With HSE06, we obtain for K on Sb's site in orthorhombic Sb2Se3 in Pnma (on the 4c site with 6 Se neighbours at a mean 2.95 Å) (remark: a further charge may be stable) a most positive stable charge of 0.00 e and a lowest charge state that is stable of -2 e. Calculations on one impact of a neutral 35 eV Ar atom on bare Si0.5Ge0.5(100), with buckled dimers (p(2×2)) (incident along the normal, aimed at a point 0.1 Å from the highest atom, which is Ge, on a line that passes 0.09 Å from Ge at the top and 1.84 Å from Ge 1.7 Å below the top, slab at 0 K) with r2SCAN molecular dynamics (remark: one trajectory, not a mean) yield a distance of closest approach between the projectile and any Ge atom of 1.39 Å, a distance of closest approach between the projectile and any Si atom of 3.16 Å, a maximum recoil energy of any Si target atom of 8.28 eV and a maximum recoil energy of any Ge target atom of 29.65 eV. Calculations on interstitial O near the Si(110)/SiO₂ interface (interface 2, 1.2 Å deep in Si, 2 bonded Si neighbours when charged 0, 2 when charged -2) with HSE06 (remark: one site in one model; shallow levels aren't counted) yield a Fermi-level-independent charge state within the band gap of Si of 0.00 e. With transition-state theory on rev-vdW-DF2//r2SCAN+rVV10, we obtain for the ligand transfer F* + HBr → Br* + HF, which hands Br to a top In atom (originally bonded to 6 F) on InF₃(011̄2) slab (1.17 nm² surface cell) (remark: r2SCAN+rVV10 missed its lab check on barriers) a log10 of the pseudo-first-order rate constant in s⁻¹ per free site, from the gas at 1 Torr and 250 °C of 4.7, a log10 of the pseudo-first-order rate constant in s⁻¹ per free site, from the gas at 1 Torr and 350 °C of 4.4, a log10 of the unimolecular rate constant in s⁻¹ at 150 °C, adsorbed state to transition state of 11.5, a log10 of the unimolecular rate constant in s⁻¹ at 250 °C, adsorbed state to transition state of 11.7 and a log10 of the unimolecular rate constant in s⁻¹ at 350 °C, adsorbed state to transition state of 11.8. With r2SCAN+rVV10, we obtain for one Ar atom in vitreous MgAl₂O₄ (at one cell's bottleneck, in a ring of 3 Al, 3 Mg and 6 O atoms, centred 1.5 Å from the nearest atom of the undisturbed glass, closest contact Ar to Mg 2.57 Å) (remark: not checked against measurements; a learned potential made the glass; bonds of the glass change) an activation energy for permeation, from the gas phase to the top of the easiest path through the glass of 4.15 eV, a percolation barrier for diffusion through the glass, measured from the deepest site of 2.76 eV and a ZPE correction to the activation energy of permeation of 0.02 eV. With r2SCAN+rVV10, we obtain for the band of the bend of CH bonded to two C and O (mixed with the umbrella of CH3 bonded to C; 2 modes per cell) at the reacting site after the step O-AlMe(OiPr)* + H2O → O-Al(OH)(OiPr)* + CH4 (earlier: AlMe2(OiPr) monomer binds at O-H and loses Me as CH4) on a-InGaZnO₄ (6.9 OH/nm²) (cell area 1.2 nm²) (remark: such values missed their lab check in r2SCAN+rVV10; one small patch, and a learned potential made the glass; the product may have lower forms) a position of the band's lowest-lying mode in the harmonic approximation of 1359 cm⁻¹ and a harmonic wave number of the uppermost mode in the band of 1378 cm⁻¹. Calculations on interstitial Sb in Pd2Si in P-62m with r2SCAN (remark: not checked against measurements; a lower, disordered structure isn't counted) yield a solution energy of Sb relative to bulk Sb of 1.18 eV. Calculations on an O atom (neighbours Ga at 1.81 Å (which has 4 O), Zn at 2.00 Å (4 O), In at 2.11 Å (5 O)) in amorphous In-Ga-Zn oxide (In:Ga:Zn = 2:1:2) (defect-free, quenched sample 6) with r2SCAN ΔSCF (remark: not checked against measurements; a learned potential made the glass) yield an O 1s chemical shift in binding energy, referenced to the average of all O sites in the defect-free film of -0.19 eV. Calculations on Ca on Zr's site next to Cl on O's site in monoclinic ZrO2 in P21/c (charge 0, spin 1/2, on the O site with 3 Zr at a mean 2.09 Å, about C1 symmetry, nucleus: Zr with 7 O at 2.07 to 2.29 Å and 1 Cl at 2.87 Å, 2.13 Å from the atom with the most spin) with HSE06 (remark: this charge is never the stable one) yield a ⁹¹Zr quadrupole coupling constant CQ of -24.6 MHz, an asymmetry parameter of the electric-field-gradient (EFG) tensor of 0.54, a net unpaired spin inside the atomic Voronoi polyhedron of -0.011 electrons, a site-projected net spin of s character (PAW sphere) of -0.002 electrons, a site-projected net spin of p character (PAW sphere) of -0.001 electrons and an atomic d spin population ρd (PAW sphere) of -0.009 electrons. Calculations on Ta- and N-doped o-Hf₀.₅Zr₀.₅O₂ (Pca2₁), Ta on 12.5% of cation sites and N on 6.25% of anion sites (cell and ions relaxed to zero stress, single Hf₁₄Zr₁₄Ta₄O₆₀N₄ SQS cell, single-domain state, 1 along the long axis, 3 along P measured from the fluorite phase) with r2SCAN (remark: not checked against measurements) yield an elastic stiffness C11 of 370 GPa, an elastic stiffness C22 of 411 GPa, an elastic stiffness C33 of 411 GPa, an elastic stiffness C23 of 136 GPa, an elastic stiffness C13 of 107 GPa and an elastic stiffness C12 of 137 GPa. Calculations on the reaction SiH3(NiPr2) → SiH3* + NiPr2* (dissociative adsorption) on (110) face of molybdenum with 0.5 monolayer of atomic oxygen in a (2×1) superstructure on threefold-coordinated hollow sites (1.12 nm² surface cell) with transition-state theory on r2SCAN+rVV10 (remark: this method missed its lab check on barriers; a barrierless path may exist; a lower path may exist) yield a log10 of the rate coefficient in s⁻¹ for crossing the barrier out of the adsorbed state at 100 °C of -3.1, a log10 of the rate coefficient in s⁻¹ for crossing the barrier out of the adsorbed state at 200 °C of 0.3, a log10 of the rate coefficient in s⁻¹ for crossing the barrier out of the adsorbed state at 300 °C of 2.4 and a log10 of the rate coefficient in s⁻¹ for crossing the barrier out of the adsorbed state at 400 °C of 3.9. Calculations on gaseous SnMe3(OH) (name: hydroxotrimethyltin) with binary-encounter-Bethe (BEB) theory on G0W0 levels//ωB97X-D3(BJ) (remark: not checked against measurements) yield a total electron impact ionisation cross-section at 12 eV of 0.524 Å², a total electron impact ionisation cross-section at 15 eV of 2.02 Å², a total electron impact ionisation cross-section at 20 eV of 5.76 Å², a total electron impact ionisation cross-section at 30 eV of 10.9 Å², a total electron impact ionisation cross-section at 50 eV of 15.0 Å² and a total electron impact ionisation cross-section at 70 eV of 15.7 Å². Calculations on the band of the C-C stretch of CH3 bonded to C (one mode per cell) at the reacting site before the step Et* → CH2=CH2* + H* (earlier: Et is adsorbed alone) on bare Ru(0001) (1.0 nm² cell) with r2SCAN+rVV10 (remark: such values missed their lab check in r2SCAN+rVV10) yield a harmonic vibrational frequency of 967 cm⁻¹. With ωB97M-V/C-PCM//B3LYP-D4, we obtain for the aqueous cleavage of the Si-N bond of SiF3-N(SiH3)2 (a cluster model of silicon nitride) by HF (no further explicit waters, etchant at 1 mol/L, associative path) (remark: this method missed its lab check; the change with temperature is unreliable; ωB97M-V's Si-N barriers are far below those from measured etch rates) a log10 of the per-bond transition state theory rate in s⁻¹ at 80 °C in 1 M etchant of -2.8. Calculations on clean GaSb(110) with adsorbed O₃ (coverage 0.63 per nm², reacted: split into 3 × O (on Ga and Sb), 2 O-O bonds opened) with RPBE-D3//r2SCAN+rVV10 (remark: the same calculation in r2SCAN+rVV10 missed its lab check; other products may be lower) yield a reactive adsorption energy from the gas (negative if exothermic) of -6.61 eV. With PBE0-D3(BJ)/SMD//B3LYP-D4, we obtain for aqueous In-As scission with HF as the etching species (In(OH)₂(H₂O)-AsH₂ cluster for InAs) (1 M etchant, 2 more waters treated explicitly, bond from the metal to the incoming group forms first) (remark: this method missed its lab check; the metal has fewer neighbors than in many solids, so may react far more easily than its film; the metal may hold too few waters; ωB97M-V's barriers on metals are below measured ones) a Gibbs free energy of activation ΔG‡ at 25 °C for the greatest climb from the reactants or any previously reached minimum of 93.9 kJ/mol and a log10 of the per-bond transition state theory rate in s⁻¹ at 25 °C in 1 M etchant of -3.7. With HSE06 on r2SCAN geometries, we obtain for an O atom (bonded to 1 In and 2 Ga; 2.89 Å from the defect) at an O vacancy (charge +2; the missing O was bonded to 1 In and 2 Ga; nearest metals Ga at 1.9 Å, Ga at 2.1 Å, In at 2.4 Å, In at 3.4 Å and In at 3.6 Å) in amorphous oxide of In and Ga in the atomic ratio 1:1 (remark: such values missed their lab check; a learned potential made the glass) a ¹⁷O QCC (C_Q) of 5.33 MHz. Calculations on an N atom (in a molecule with no bond to the surface; bonded to 2 C) of intact adsorbed 1,2,4-triazole on α-cristobalite SiO₂ (101) with a trimethylsiloxy grafting density of 2.4 nm⁻² and a surface OH density of 2.4 nm⁻² (0.61 nm⁻² coverage) with HSE06 ΔSCF on r2SCAN+rVV10 geometries (remark: not checked against measurements; one of several forms of this termination) yield a core-level N 1s binding-energy shift (relative to N bonded to 2 C in gaseous triazole) of -0.97 eV. With HSE06 on r2SCAN geometries, we obtain for an O atom (bonded to 3 In and 1 Zn at 2.04 to 2.21 Å) in amorphous In-Ga-Zn oxide (In:Ga:Zn = 5:1:3) (defect-free, quenched sample 6) (remark: such values missed their lab check; a learned potential made the glass) a ¹⁷O QCC (C_Q) of 2.01 MHz. Calculations on the step in which adsorbed Ru(CH₃)F₄ and adsorbed H react to give adsorbed RuF₄ and adsorbed CH₄ on Al/Ru-terminated RuAl(110) with harmonic transition-state theory on optB88-vdW//rev-vdW-DF2 (remark: the same calculation in rev-vdW-DF2 missed its lab check on barriers; the barrier may be far too high, as the top wasn't joined to the reactant; no saddle, as the path falls straight to the products) yield a common logarithm of the rate constant of the forward reaction in s⁻¹ per site, at 200 °C and unit coverages of 0.3, a common logarithm of the rate constant of the forward reaction in s⁻¹ per site, at 300 °C and unit coverages of 2.6, a common logarithm of the rate constant of the forward reaction in s⁻¹ per site, at 400 °C and unit coverages of 4.2 and a log10 of the backward rate constant in site⁻¹ s⁻¹ at 300 °C and unit coverages of -1.4. With r2SCAN, we obtain for a Ga atom (bonded to 5 O; 3.77 Å from the defect) at interstitial H (charge -1; as a hydroxyl; nearest metals Zn at 2.5 Å, Zn at 2.5 Å, In at 2.7 Å, Ga at 2.7 Å and Zn at 3.2 Å) in amorphous indium gallium zinc oxide with an atomic ratio of In:Ga:Zn = 2:1:3 (remark: such values missed their lab check; a learned potential made the glass; it may ionize in a larger cell; metals trap two of the electrons, and in HSE06 such forms are almost never as stable as charge +1) a ⁷¹Ga quadrupolar coupling constant C_Q of 6.3 MHz and an EFG tensor asymmetry of 0.65. With optB88-vdW//rev-vdW-DF2, we obtain for the step TiF₄(ad) + Si(ad) → TiF₃(ad) + SiF(ad) on the Si/Ti termination of Ti₅Si₃(0001) (remark: this method puts whole depositions too far uphill; the program warned about an electronic state) a reaction energy relative to isolated adsorbed species, without coadsorbate interactions of 0.09 eV. Calculations on hydrogen interstitial defect in a-In-Hf-O, In/Hf = 5/1 with HSE06 (relaxed in HSE06) (remark: a learned potential made the glass; not checked against measurements; the RPA puts such levels lower in energy) yield an inter-sample SD of the (+1/-1) defect transition level from each charge state's minimum-energy site (non-hydride configurations excluded at q = -1) of 0.12 eV. With r2SCAN+rVV10, we obtain for the reaction Sn (second layer) + Ge (top layer) → Sn (top layer) + Ge (second layer) (direct exchange between the top two layers; the two bonded atoms swap places directly, with no adatom or vacancy to help) on (2×1) phase of Cl-covered Ge(001) (2.56 nm² surface cell) (remark: a structure isn't fully relaxed) a zero-point vibrational energy correction to the barrier height of -0.05 eV. With DD-r2SCAN, we obtain for a substitutional cobalt impurity at the indium site in c-In₂O₃ (In site with O coordination number 6 and average bond distance 2.18 Å, supercell moment 4 μB for charge 0, 3 μB for charge -1) (remark: such values missed their lab check) a Franck–Condon shift dFC in charge state 0, from the geometry of charge state -1 of 0.93 eV, a Huang–Rhys factor for lattice relaxation after the charge-state change -1 → 0, evaluated in charge state 0 of 17, an effective phonon energy at charge 0, 0/-1 configuration coordinate of 51 meV, a Franck–Condon shift dFC in charge state -1, from the geometry of charge state 0 of 0.94 eV, a Huang–Rhys factor for lattice relaxation after the charge-state change 0 → -1, evaluated in charge state -1 of 19 and an effective phonon energy at charge -1, 0/-1 configuration coordinate of 46 meV. Calculations on a Ga atom (bonded to 4 O at 1.81 to 1.87 Å) (the 3rd highest in coupling of 3 such) in amorphous oxide of Ga and Zn in the atomic ratio 1:5 (quenched sample no. 6, free of defects) with r2SCAN (remark: such values missed their lab check; a learned potential made the glass) yield a ⁷¹Ga quadrupolar coupling constant C_Q of -15.1 MHz and an EFG tensor asymmetry of 0.59. Calculations on iron diffusing by the vacancy mechanism in IrAl in Pm3̄m (substitutional on the Ir site, paired with V_Ir) with r2SCAN (remark: not checked against measurements; the ideal crystal is unstable in this method; may not be converged with the cell's size) yield a binding energy of the solute–vacancy pair (positive values mean binding) of -0.20 eV. Calculations on the WSi₂(112) surface reaction Si₂H₆* → SiH₃SiH₂* + H* (tetragonal structure, Si-terminated slab, 14.5 at./nm² of preadsorbed Si) (surface cell area 1.24 nm²) with optB88-vdW//rev-vdW-DF2 (remark: not checked against measurements; the surface itself rearranges; the layer rearranges into a lower form than its reference; an adsorbed state may be short-lived; the search may have missed a lower arrangement of the layer) yield a reaction energy relative to isolated adsorbed species, without coadsorbate interactions of -1.30 eV. Calculations on Be on B's site next to Mg on B's site in BN in F-43m (charge -1, spin 1/2, about Cs symmetry, nucleus: N with 2 B at 1.49 Å, 1 Be at 1.64 Å and 1 Mg at 1.85 Å, with the most spin) with HSE06 yield a ¹⁴N principal hyperfine coupling constant (smallest in magnitude) of -0.52 MHz, a ¹⁴N HFC principal value Aii (second largest in magnitude) of -0.69 MHz, a principal ¹⁴N hyperfine coupling constant of largest magnitude of 92.3 MHz and a core-polarization contribution to the ¹⁴N isotropic hyperfine coupling constant of -30.6 MHz. With HSE06, we obtain for a substitutional aluminum dopant complexed with a substitutional nitrogen dopant in diamond-cubic Ge (lowest-energy structure taken separately for each charge) an Ω_rel for q = -2 with EF at the valence-band maximum of -18.6 Å³, a relaxation volume in charge state -2 with the Fermi level at the conduction band minimum of -35.0 Å³, a min. slope of formation energy vs. (001) biaxial tensile strain across orientational variants of the defect, q = -2, EF = VBM of 88 meV/%, a maximum dE_f/dε over defect orientations for biaxial tensile strain in the (001) plane, q = -2, EF at the VBM of 152 meV/%, a dE_f/dε for uniaxial stress ∥ [110] (ε > 0 in tension, q = -2, EF = E_VBM, min. over orientations) of -28 meV/% and an upper limit over orientations of the formation energy vs. tensile strain slope, uniaxial stress along [110], charge -2, Fermi energy at the valence band edge of 123 meV/%. With r2SCAN+rVV10, we obtain for 5.3 nm⁻² HCl adsorbed on β-Si₃N₄(0001) with 6.0 nm⁻² OH and 6.0 nm⁻² NH (1.50 nm² surface cell) (remark: a rebuilt layer, which a real surface needn't reach; the starting surface has a lower form) a mean Bader charge before modification of surface Si bonded to 1 Cl of the added atoms of 3.22 e, a q_Si from Bader analysis, averaged over surface Si with 1 bonded added Cl, after modification of 3.18 e, a mean interatomic distance, prior to modification, along the Si–N back bonds that stay intact, for surface Si binding 1 added Cl of 1.735 Å and a dbb(Si–N), mean over intact back bonds, after modification, surface Si bonded to 1 added Cl of 1.721 Å. With r2SCAN, we obtain for Mg on Ga's site next to a vacancy of Ga in wurtzite GaN in P63mc (net spin 0 μB at charge 0 and 1 μB at charge -1, in a metastable form at charge -1) (remark: the spin is unsure; a lower electronic state was found; such values missed their lab check) a Franck–Condon shift dFC in charge state 0, from the geometry of charge state -1 of 0.80 eV, a Huang–Rhys factor for lattice relaxation after the charge-state change -1 → 0, evaluated in charge state 0 of 18, an effective phonon energy at charge 0, 0/-1 configuration coordinate of 39 meV, a Franck–Condon shift dFC in charge state -1, from the geometry of charge state 0 of 0.92 eV, a Huang–Rhys factor for lattice relaxation after the charge-state change 0 → -1, evaluated in charge state -1 of 24 and an effective phonon energy at charge -1, 0/-1 configuration coordinate of 35 meV.